* ferroelectric o-phase (Pca21) HfO2 (001) layer between two grounded Ir (110) contacts, 8 cation planes thick, fcc Ir strained to fit the film, abrupt single-domain model, polarization counted from cubic fluorite, polarized from bottom to top, with one O moved from the film's outermost layer into the electrode at the bottom interface, one per 79 Å², neutral cell: r²SCAN+rVV10 (remark: not checked against measurements) relaxed vacancy–O nearest-neighbor distance 2.53 Å, relaxed vacancy–Ir nearest-neighbor distance 1.68 Å, relaxed vacancy–Hf nearest-neighbor distance 2.21 Å, distance from the moved O to the nearest Ir after relaxation 2.00 Å